First-principles data

| Compound | Space group | System | Functional | Remark | Result |
|---|---|---|---|---|---|
| beta-trisilicon tetranitride | - | Pb_Si, charge -2, atom: N with 2 Si at 1.62 Å, 1.8 Å from the defect | DFT-r2SCAN | - | ground-state q_Bader(N) -2.20 e; Bader charge difference Δq of N (defective minus pristine crystal) 0.11 e |
| N-site-doped GaN (P63mc, [Si]/([Si]+[N]) = 6.25%, N_Si = 2.7×10²¹ cm⁻³) | - | neutral dopants arranged periodically, fixed undoped r2SCAN cell, without spin-orbit interaction | HSE06 on r2SCAN geometries | not checked against measurements | band velocity relative to the undoped band's (corrected for the array's band folding, valence band, at the level that one hole per dopant would reach) 0.97; unfolded VB spectral weight retention at the one-hole-per-dopant level 56 %; share of the band on Si (valence band, at the level that one hole per dopant would reach) 0.1 %; share of the band on the replaced atom before doping (valence band, at the level that one hole per dopant would reach) 4.8 % |
| θ-aluminum(III) oxide | C2/m | V_O, lowest-energy configuration for each charge state | DD-r2SCAN | not checked against measurements | E(0/1−) - E_VBM 7.83 eV; pressure dependence of the (0/-1) level above EV, d(ET − EV)/dP 17 meV/GPa; pressure coefficient of EC − ε(0/-1) 29 meV/GPa |
| freestanding (1̄01)-oriented monoclinic ZrO₂ (P21/c) thin film with a thickness of 8 cation layers | - | biaxially strained by -1.5%, no adsorbates | HSE06 on r2SCAN+rVV10 geometries | not checked against measurements; the k-mesh can miss a band edge | electron affinity measured from the bulk EC to the mean of the two surface vacuum levels 2.33 eV |